Calculated properties

According to HSE06 with spin–orbit coupling, holes in HfZrON2 in I4mm has a Seebeck coefficient at 600 K (doping 1e+18 per cm³) of 740 μV/K, a Seebeck coefficient at 600 K (doping 1e+19 per cm³) of 541 μV/K, a Seebeck coefficient at 600 K (doping 1e+20 per cm³) of 343 μV/K and a Seebeck coefficient at 600 K (doping 1e+21 per cm³) of 148 μV/K. At the HSE06 with spin–orbit coupling level, p-type carriers in chalcopyrite zinc germanium diphosphide in #122 shows a Seebeck coefficient at 600 K (doping 1e+18 per cm³) of 604 μV/K, a Seebeck coefficient at 600 K (doping 1e+19 per cm³) of 408 μV/K, a Seebeck coefficient at 600 K (doping 1e+20 per cm³) of 225 μV/K and a Seebeck coefficient at 600 K (doping 1e+21 per cm³) of 80 μV/K. According to r²SCAN with spin–orbit coupling, conduction electrons in orthorhombic BaAg₂SiSe₄ in #23 (remark: The undoped crystal's own electrons and holes change the coefficient by 10 μV/K or more up to 10¹⁸ per cm³ at 900 K, and the second set's often at heavier doping and lower temperature too. Those values hang on the gap, and on giving electrons and holes the same relaxation time. r2SCAN usually makes a gap too narrow. HSE06 gives these bands a gap of 1.23 eV) has a Seebeck coefficient at 600 K (doping 1e+18 per cm³) of -411 μV/K, a Seebeck coefficient at 600 K (doping 1e+19 per cm³) of -224 μV/K and a Seebeck coefficient at 600 K (doping 1e+20 per cm³) of -102 μV/K. At the hybrid DFT (HSE06) level, p-type carriers in cubic holmium hydride oxide in #216 shows a Seebeck coefficient at 600 K (doping 1e+18 per cm³) of 841 μV/K, a Seebeck coefficient at 600 K (doping 1e+19 per cm³) of 643 μV/K, a Seebeck coefficient at 600 K (doping 1e+20 per cm³) of 445 μV/K and a Seebeck coefficient at 600 K (doping 1e+21 per cm³) of 249 μV/K. According to HSE06 with spin–orbit coupling, holes in SrB4O7 in Pmn21 has a Seebeck coefficient at 600 K (doping 1e+18 per cm³) of 814 μV/K, a Seebeck coefficient at 600 K (doping 1e+19 per cm³) of 615 μV/K, a Seebeck coefficient at 600 K (doping 1e+20 per cm³) of 417 μV/K and a Seebeck coefficient at 600 K (doping 1e+21 per cm³) of 219 μV/K. At the HSE06 with spin–orbit coupling level, conduction electrons in monoclinic Sr₂Sn₃O₈ in #12 shows a Seebeck coefficient at 600 K (doping 1e+18 per cm³) of -455 μV/K, a Seebeck coefficient at 600 K (doping 1e+19 per cm³) of -261 μV/K and a Seebeck coefficient at 600 K (doping 1e+20 per cm³) of -98 μV/K. At the r²SCAN with spin–orbit coupling level, conduction electrons in triclinic C₁₀H₁₈CaO₅ in #2 (remark: The electrons are so heavy that they may hop rather than move in bands, which the calculation assumes) shows a Seebeck coefficient at 600 K (doping 1e+18 per cm³) of -752 μV/K, a Seebeck coefficient at 600 K (doping 1e+19 per cm³) of -554 μV/K, a Seebeck coefficient at 600 K (doping 1e+20 per cm³) of -355 μV/K and a Seebeck coefficient at 600 K (doping 1e+21 per cm³) of -151 μV/K. According to r²SCAN with spin–orbit coupling, conduction electrons in pabstite (BaSnSi₃O₉) has a Seebeck coefficient at 600 K (doping 1e+18 per cm³) of -498 μV/K, a Seebeck coefficient at 600 K (doping 1e+19 per cm³) of -302 μV/K and a Seebeck coefficient at 600 K (doping 1e+20 per cm³) of -127 μV/K.